Calculated properties

Q: What does hybrid DFT (HSE06) give for La2FeAlO6 (R-3)?
A: The optical dielectric constant is 4.62, the refractive index n is 2.15, the birefringence magnitude is 0.041, the reflectance in the transparent region below the gap is 0.133 and the electronic part of the polarisability (αel) is 15.1 Å³ per formula unit.

Q: What does DFT (r2SCAN) give for monoclinic BaCO3?
A: The dNN(C–O) is 1.29 angstrom and the dNN(Ba–O) is 2.71 angstrom.

Q: What does r2SCAN+SOC give for mobile holes (h⁺) in AgZnAsO4 (I-4)?
A: The Seebeck coefficient S at room temperature and doping concentration 1e+18 cm⁻³ is 741 uV/K, the Seebeck coefficient S at room temperature and doping concentration 1e+19 cm⁻³ is 543 uV/K, the Seebeck coefficient S at room temperature and doping concentration 1e+20 cm⁻³ is 346 uV/K and the Seebeck coefficient S at room temperature and doping concentration 1e+21 cm⁻³ is 158 uV/K.

Q: What does DFT (r2SCAN) give for rammelsbergite (NiAs2)?
A: The root-mean-square displacement of Ni along one axis at 298 K is 0.067 angstrom and the root-mean-square displacement of As along one axis at 298 K is 0.072 angstrom.

Q: What does r2SCAN+SOC give for CuAsO3 (R-3) (remark: The undoped crystal's own electrons and holes change the coefficient by 10 μV/K or more up to 10²¹ per cm³ at 300 K, up to 10²¹ at 600 K and up to 10²¹ at 900 K, and the second set's often at heavier doping and lower temperature too. Those values, of which some even have their sign reversed, hang on the overlap, and on giving electrons and holes the same relaxation time. r2SCAN can close a real gap. HSE06 gives these bands a gap of 0.80 eV; The holes are so heavy that they may hop rather than move in bands, which the calculation assumes)?
A: The ratio of electrical conductivity to relaxation time at room temperature without doping is 8.9 ×10¹⁸ per Ω m s, the ratio of electrical conductivity to relaxation time at 600 K without doping is 17 ×10¹⁸ per Ω m s and the ratio of electrical conductivity to relaxation time at 900 K without doping is 25 ×10¹⁸ per Ω m s.

Task: estimate the HSE06+SOC result for electrons in the conduction band of InCl3 (C2/m).
Answer: highest power factor normalised by the relaxation time at room temperature with a Seebeck coefficient of magnitude no less than 100 microvolts per K 2.8 ×10¹⁰ W/(m K² s) and highest power factor normalised by the relaxation time at 600 K with a Seebeck coefficient of magnitude no less than 100 microvolts per K 7.8 ×10¹⁰ W/(m K² s)

Task: estimate the r2SCAN+SOC result for electrons in the conduction band of Ca7H12Cl2 (P-6).
Answer: Seebeck coefficient S at T = 600 K and doping concentration 1e+18 cm⁻³ -800 uV/K, Seebeck coefficient S at T = 600 K and doping concentration 1e+19 cm⁻³ -602 uV/K, Seebeck coefficient S at T = 600 K and doping concentration 1e+20 cm⁻³ -404 uV/K and Seebeck coefficient S at T = 600 K and doping concentration 1e+21 cm⁻³ -210 uV/K

Task: estimate the DFT (r2SCAN) result for Mg15ZnO16 (P4/mmm) (at 600 K).
Answer: frequency at 50% cumulative lattice thermal conductivity 105 1/cm and frequency at 90% cumulative lattice thermal conductivity 399 1/cm

Task: estimate the HSE06+SOC result for electrons in the conduction band of Mg4ZnO5 (C2/m).
Answer: Seebeck coefficient S at T = 600 K and doping concentration 1e+18 cm⁻³ -447 uV/K, Seebeck coefficient S at T = 600 K and doping concentration 1e+19 cm⁻³ -253 uV/K and Seebeck coefficient S at T = 600 K and doping concentration 1e+20 cm⁻³ -93 uV/K

Task: estimate the DFT (r2SCAN) result for BaCr5S8 (C2/m) (remark: has imaginary modes; without LO-TO splitting).
Answer: top zone-centre optical mode 375 1/cm

Task: estimate the DFT (r2SCAN) result for NdMgPt (P-62m).
Answer: phonon cutoff energy 35 meV

Task: estimate the hybrid DFT (HSE06) result for InCrTeO6 (P-31c).
Answer: optical dielectric constant 4.13, refractive index n 2.03, birefringence magnitude 0.170, reflectance in the transparent region below the gap 0.116 and electronic part of the polarisability (αel) 12.6 Å³ per formula unit

Q: What does HSE06+SOC give for electrons in the conduction band of MgCdO2 (Cm)?
A: The Seebeck coefficient S at T = 900 K and doping concentration 1e+18 cm⁻³ is -483 uV/K, the Seebeck coefficient S at T = 900 K and doping concentration 1e+19 cm⁻³ is -288 uV/K and the Seebeck coefficient S at T = 900 K and doping concentration 1e+20 cm⁻³ is -119 uV/K.

Q: What does DFT (r2SCAN) give for half-Heusler YAuSn (F-43m)?
A: The static dielectric constant ε0 is 20.4.

Q: What does DFT (r2SCAN) give for NaP (P212121) (at 300 K)?
A: The lattice thermal conductivity along the a axis is 1.4 W/m-K, the lattice thermal conductivity along the b axis is 0.88 W/m-K and the lattice part of the thermal conductivity along c is 0.92 W/m-K.

Task: estimate the r2SCAN+SOC result for electrons in the conduction band of M-YTaO4 (C2/c).
Answer: Seebeck coefficient S at room temperature and doping concentration 1e+18 cm⁻³ -648 uV/K, Seebeck coefficient S at room temperature and doping concentration 1e+19 cm⁻³ -450 uV/K, Seebeck coefficient S at room temperature and doping concentration 1e+20 cm⁻³ -256 uV/K and Seebeck coefficient S at room temperature and doping concentration 1e+21 cm⁻³ -92 uV/K

Q: What does DFT (r2SCAN) give for rock-salt LaSe (Fm-3m)?
A: The room-temperature resistivity is 23.0 micro-ohm cm.
Experiment gives it a resistivity of 50 μΩ cm (NaCl type).

Task: estimate the DFT (r2SCAN) result for Ag2PdCr2S6 (C2/m) (at 600 K).
Answer: lattice thermal conductivity along the a axis 2.8 W/m-K, lattice thermal conductivity along the b axis 2.6 W/m-K and lattice part of the thermal conductivity along c 1.9 W/m-K

Task: estimate the DFT (r2SCAN) result for K5Nb(CN)8 (I-4) (remark: has imaginary modes).
Answer: most negative phonon frequency -19 1/cm and highest phonon frequency ω_max 2151 1/cm

Q: What does HSE06+SOC give for mobile holes (h⁺) in AgAlGeO4 (I-4)?
A: The Seebeck coefficient S at room temperature and doping concentration 1e+18 cm⁻³ is 768 uV/K, the Seebeck coefficient S at room temperature and doping concentration 1e+19 cm⁻³ is 570 uV/K, the Seebeck coefficient S at room temperature and doping concentration 1e+20 cm⁻³ is 373 uV/K and the Seebeck coefficient S at room temperature and doping concentration 1e+21 cm⁻³ is 183 uV/K.

Q: What does r2SCAN+SOC give for mobile holes (h⁺) in Ga4AlSb5 (R3m) (remark: The undoped crystal's own electrons and holes change the coefficient by 10 μV/K or more up to 10¹⁸ per cm³ at 600 K and up to 10¹⁹ at 900 K, and the second set's often at heavier doping and lower temperature too. Those values, of which some even have their sign reversed, hang on the gap, and on giving electrons and holes the same relaxation time. r2SCAN usually makes a gap too narrow. HSE06 gives these bands a gap of 0.76 eV)?
A: The highest power factor normalised by the relaxation time at 600 K with a Seebeck coefficient of magnitude no less than 100 microvolts per K is 10 ×10¹⁰ W/(m K² s) and the highest power factor normalised by the relaxation time at 900 K with a Seebeck coefficient of magnitude no less than 100 microvolts per K is 22 ×10¹⁰ W/(m K² s).

Task: estimate the HSE06+SOC result for mobile holes (h⁺) in WMoSe4 (Cmm2).
Answer: Seebeck coefficient S at room temperature and doping concentration 1e+18 cm⁻³ 495 uV/K, Seebeck coefficient S at room temperature and doping concentration 1e+19 cm⁻³ 302 uV/K, Seebeck coefficient S at room temperature and doping concentration 1e+20 cm⁻³ 147 uV/K and Seebeck coefficient S at room temperature and doping concentration 1e+21 cm⁻³ 41 uV/K

Task: estimate the DFT (r2SCAN) result for Ba3SrZn2W2O12 (R3m) (remark: signs depend on the cell's orientation).
Answer: piezoelectric coefficient e15 0.17 C/m2, piezoelectric coefficient e22 0.28 C/m2, piezoelectric coefficient e31 0.20 C/m2 and piezoelectric coefficient e33 -0.27 C/m2

Task: estimate the DFT (r2SCAN) result for BaCaFeN2 (C2/m) (at 300 K).
Answer: lattice thermal conductivity along the a axis 7.5 W/m-K, lattice thermal conductivity along the b axis 6.3 W/m-K and lattice part of the thermal conductivity along c 5.7 W/m-K